m-HfO2(-111) fluorinated to 18.3 F per nm², reaction Hf* + 4 F* + 3 HCOOH(g) → Hf vacancy + HfF(HCOO)3(g) + 3 HF(g) at a top Hf atom (originally bonded to 6 F; already out on the surface, 6.3 Å from its lattice site), in a rebuilt form of the surface, 1.31 nm² cell
functional: ωB97M-V//r²SCAN+rVV10
remark: r2SCAN+rVV10 missed its lab check on which materials etch; the surface has many rebuilt forms, and lower ones may exist; the surface is metastable, as it has a lower form
overall reaction energy per atom removed: 2.89 eV

beta-Si3N4 [P63/m], P on Si's site next to a vacancy of N, on the N site with 3 Si neighbours at a mean 1.74 Å, net spin 0 μB at charge -2 and 1 μB at charge -3
functional: HSE06
remark: it has rearranged away from the named sites
transition level above valence band (-2/-3): 4.11 eV
transition level below conduction band (-2/-3): 1.66 eV

initially bare α-Al2O3(1-102), after adsorbing 6.6 HF per nm², 1.22 nm² cell
functional: r²SCAN+rVV10
mean Bader charge (added F bonded to 1 Al): -0.87 e
mean F-Al bond length (added F bonded to 1 Al): 1.693 Å

tetragonal (P42/nmc) ZrO2 with uncompensated O vacancies on 1.56% of the O sites, clamped to the polar phase's (111) plane at -2% biaxial strain, in its own lowest orientation, Zr32O63 cell
functional: HSE06 on r²SCAN+rVV10 geometries
remark: not checked against measurements
calculated band gap (counting any defect levels): 2.20 eV

aluminum nitride (AlN), N self-interstitial (N_i), net spin 1 μB at charge -2 and 0 μB at charge -3
functional: r2SCAN
remark: one charge is never the lowest (negative U); such barriers missed their lab check, and real ones can be far lower
classical capture barrier from the configuration-coordinate curves (electron capture at charge -2): 0.03 eV
Marcus capture barrier (electron capture at charge -2): 0.02 eV
Marcus capture barrier (hole capture at charge -3): 0.81 eV

Al on Si's site near the interface of SiO2 on the polar faces of 4H-SiC, 3.2 Å into the 4H-SiC from interface 1, the Si face, (0001), of 4H-SiC against SiO2, at a site bonded to 4 C, Fermi level at the VBM of 4H-SiC, against fcc Al and Si
functional: r2SCAN
remark: one site in one model; not checked against measurements
formation energy (charge -1): 1.65 eV

α-cristobalite SiO2(101) surface with 4.9 single silanol groups per nm², O atom (in C2H5Cl2HfO2; bonded to H, C and Hf) of the adsorbed product of the step O-HfCl3* + glycol → O-HfCl2(OCH2CH2OH)* + HCl (earlier: HfCl4 binds at O-H and loses Cl as HCl), coverage 0.61 per nm²
functional: r²SCAN ΔSCF on r²SCAN+rVV10 geometries
remark: not checked against measurements; the product may have lower forms
core-level O 1s binding-energy shift (relative to O bonded to H and C in gaseous glycol, a mean over 2 such atoms): 1.36 eV
initial-state part of the O 1s shift (relative to O bonded to H and C in gaseous glycol, a mean over 2 such atoms): 2.45 eV
final-state (screening) part of the O 1s shift (relative to O bonded to H and C in gaseous glycol, a mean over 2 such atoms): -1.09 eV

reaction Ir(Me-amd)(CO)2* → Ir(CO)2* + Me-amd* on Ir(111) precovered with 6.2 CH3 per nm², 1.61 nm² cell, Me-amd: N,N'-dimethylacetamidinate
functional: rev-vdW-DF2
remark: this method missed its lab check on clean surfaces' barriers; a lower path may have been missed; the saddle is mainly another motion than the bond's breaking
activation barrier from the adsorbed reactant: 1.19 eV
energy of the transition state relative to the gas-phase reactant: -0.59 eV